| Crystal | Symmetry | System | Theory | Result |
|---|---|---|---|---|
| MgHg3SeTe3 | R3m | -0.8% biaxial strain in the (0001) plane | r2SCAN | E_strain 0.991 meV/atom; average in-plane stress (σ_xx + σ_yy)/2 (tensile > 0) -0.594 GPa |
| titanium vanadium tantalum sulfide TiVTaS6 | P3m1 | - | rVV10 | V/N 19.1 Å3/atom |